Simulation summary

crystal; space group; case; method; result
MoReS4; Pmmn, orthorhombic; two-dimensional crystal, 1L; PBE+D3(BJ); "mean distance to the nearest neighbour 2.389 Å; height between the outermost atoms 3.308 Å; lattice constant a 3.099 Å; lattice constant b 5.490 Å"
HfSiO4; I41/amd, tetragonal; (1 1 0)-oriented surface, d_slab = 7.0 Å; PBE; "mean distance to the nearest neighbour 1.731 Å; distance between the film's outermost nuclei 6.583 Å; shortest distance between two atoms 1.636 Å"
InGa2P2As; Cm, monoclinic; (0 1 0)-oriented surface, d_slab = 6.0 Å; r2SCAN; "mean distance to the nearest neighbour 2.386 Å; distance between the film's outermost nuclei 4.501 Å; shortest distance between two atoms 2.312 Å"
β-SbO2; C2/c; (100) surface, 8.7 Å film; r2SCAN; "mean distance to the nearest neighbour 1.989 Å; distance between the film's outermost nuclei 7.399 Å; shortest distance between two atoms 1.966 Å"
FePd; P-6m2; (11-20) surface, 6.8 Å film; PBE; "mean distance to the nearest neighbour 2.537 Å; distance between the film's outermost nuclei 5.515 Å; shortest distance between two atoms 2.456 Å"
ordered HfS0.75Se1.25; Cm, monoclinic; two-dimensional crystal, thickness of 2 layers; PBE+D3(BJ); "mean distance to the nearest neighbour 2.584 Å; height between the outermost atoms 9.300 Å; mean spacing of the layers 6.026 Å"
hcp Au; P63/mmc; (10-10) surface, 10.1 Å film; PBE; "mean distance to the nearest neighbour 2.849 Å; distance between the film's outermost nuclei 7.593 Å; shortest distance between two atoms 2.849 Å"
beta-GaSe; P63/mmc, hexagonal; two-dimensional crystal, 1L; PBE+D3(BJ); "mean distance to the nearest neighbour 2.462 Å; height between the outermost atoms 4.817 Å; lattice constant a 3.770 Å"
Al2B2N3P; Cm; (010) surface, 6.7 Å film; PBEsol; "mean distance to the nearest neighbour 1.599 Å; distance between the film's outermost nuclei 7.180 Å; shortest distance between two atoms 1.344 Å"
PbSnSeTe; R3m, rhombohedral; (11-20)-oriented surface, d_slab = 8.8 Å; PBEsol; "mean distance to the nearest neighbour 2.838 Å; distance between the film's outermost nuclei 6.747 Å; shortest distance between two atoms 2.752 Å"
orthorhombic perovskite MgGeO3; -; (1 0 0)-oriented surface, d_slab = 7.7 Å; PBEsol; "mean distance to the nearest neighbour 1.876 Å; distance between the film's outermost nuclei 7.173 Å; shortest distance between two atoms 1.790 Å"
fcc Tc; -; (0 0 1)-oriented surface, d_slab = 3.9 Å; PBE; "mean distance to the nearest neighbour 2.481 Å; distance between the film's outermost nuclei 1.554 Å; shortest distance between two atoms 2.481 Å"
Ca; -; slab model of the (110) surface, ~14 Å thick, outermost Ca replaced by Ba; PBEsol; "mean distance to the nearest neighbour 3.802 Å; height between the outermost atoms 12.10 Å; distance from a replaced site to the nearest atom of the rest of the film 4.047 Å"
zinc-blende AlP; F-43m; (110) surface, 3.9 Å film; PBEsol; "mean distance to the nearest neighbour 2.292 Å; distance between the film's outermost nuclei 2.303 Å; shortest distance between two atoms 2.292 Å"
PtGe2; Pnnm, orthorhombic; (1 0 0)-oriented surface, d_slab = 14.6 Å; PBE; "mean distance to the nearest neighbour 2.498 Å; distance between the film's outermost nuclei 13.73 Å; shortest distance between two atoms 2.460 Å"
zabuyelite (Li2CO3); C2/c; (001) surface, 5.8 Å film; PBE; "mean distance to the nearest neighbour 1.492 Å; distance between the film's outermost nuclei 3.338 Å; shortest distance between two atoms 1.289 Å"
Hf3CN2; Immm, orthorhombic; (0 0 1)-oriented surface, d_slab = 9.6 Å; r2SCAN; "mean distance to the nearest neighbour 2.210 Å; distance between the film's outermost nuclei 7.933 Å; shortest distance between two atoms 2.142 Å"
delafossite CuRhO2; -; (11-20)-oriented surface, d_slab = 4.6 Å; r2SCAN; "mean distance to the nearest neighbour 1.858 Å; distance between the film's outermost nuclei 2.922 Å; shortest distance between two atoms 1.806 Å"
Bi2SSeTe; R3m, rhombohedral; two-dimensional crystal, thickness of 2 layers; PBE+D3(BJ); "mean distance to the nearest neighbour 2.943 Å; height between the outermost atoms 16.58 Å; mean spacing of the layers 9.637 Å"
CrMnTe2; P-3m1, trigonal; (11-20)-oriented surface, d_slab = 8.4 Å; PBE; "mean distance to the nearest neighbour 2.740 Å; distance between the film's outermost nuclei 6.591 Å; shortest distance between two atoms 2.712 Å"
RhCo; P63/mmc, hexagonal; (10-10)-oriented surface, d_slab = 9.1 Å; PBEsol; "mean distance to the nearest neighbour 2.484 Å; distance between the film's outermost nuclei 8.118 Å; shortest distance between two atoms 2.448 Å"
hexagonal close-packed Ru; -; (10-10)-oriented surface, d_slab = 9.4 Å; PBE; "mean distance to the nearest neighbour 2.623 Å; distance between the film's outermost nuclei 7.610 Å; shortest distance between two atoms 2.607 Å"
PtNiSi2; Pmn21; (100) surface, 7.0 Å film; PBE; "mean distance to the nearest neighbour 2.322 Å; distance between the film's outermost nuclei 5.293 Å; shortest distance between two atoms 2.246 Å"
TaSi; P63/mmc; (0001) surface, 19.7 Å film; LDA; "mean distance to the nearest neighbour 2.435 Å; distance between the film's outermost nuclei 18.16 Å; shortest distance between two atoms 2.412 Å"
InTe; -; slab model of the (110) surface, ~13 Å thick, outermost In replaced by Ga; PBEsol; "mean distance to the nearest neighbour 2.950 Å; height between the outermost atoms 10.72 Å; distance from a replaced site to the nearest atom of the rest of the film 2.925 Å"
HfTiN; Cmmm, orthorhombic; (0 1 0)-oriented surface, d_slab = 7.5 Å; PBE; "mean distance to the nearest neighbour 2.128 Å; distance between the film's outermost nuclei 6.557 Å; shortest distance between two atoms 2.093 Å"
ordered Sc0.5Al0.5N; P3m1, trigonal; (11-20)-oriented surface, d_slab = 5.0 Å; PBEsol; "mean distance to the nearest neighbour 1.891 Å; distance between the film's outermost nuclei 3.471 Å; shortest distance between two atoms 1.817 Å"
CdAg; P-6m2; (11-20) surface, 6.0 Å film; PBEsol; "mean distance to the nearest neighbour 2.803 Å; distance between the film's outermost nuclei 4.529 Å; shortest distance between two atoms 2.794 Å"
GaAlN2; P3m1; (11-20) surface, 4.7 Å film; PBEsol; "mean distance to the nearest neighbour 1.843 Å; distance between the film's outermost nuclei 3.239 Å; shortest distance between two atoms 1.802 Å"
L12 ZnPt3; Pm-3m, cubic; (1 1 1)-oriented surface, d_slab = 6.8 Å; PBE; "mean distance to the nearest neighbour 2.746 Å; distance between the film's outermost nuclei 4.646 Å; shortest distance between two atoms 2.734 Å"
MoCoSi; -; slab model of the (110) surface, thickness ≈ 8 Å, indices referred to the ordered cell, Ti substituted for the outermost Co; PBE; "mean distance to the nearest neighbour 2.383 Å; height between the outermost atoms 6.835 Å; distance from a replaced site to the nearest atom of the rest of the film 2.494 Å"
NiZnAl4; I422, tetragonal; (1 0 0)-oriented surface, d_slab = 6.0 Å; r2SCAN; "mean distance to the nearest neighbour 2.389 Å; distance between the film's outermost nuclei 4.712 Å; shortest distance between two atoms 2.365 Å"